{"compound": "cubic Cs2SrPbCl6", "space_group": "Fm-3m", "method": "GGA-PBEsol", "remark": "doubtful: two programs disagree under PBEsol", "harmonic average of the effective mass of holes over crystal directions [m_e]": 0.761}
{"compound": "rhombohedral Na2InYI6", "space_group": "R3", "method": "TASK", "electron effective mass m* [m_e]": 1.23}